Simulation summary

CdAg6Al in #187 by DFT-PBEsol (remark: without LO-TO splitting) → highest Γ-point phonon frequency 199 cm^-1
Rb5TlC2O6F2 in Pm by HISS+SOC → calculated E_g^dir 5.956 eV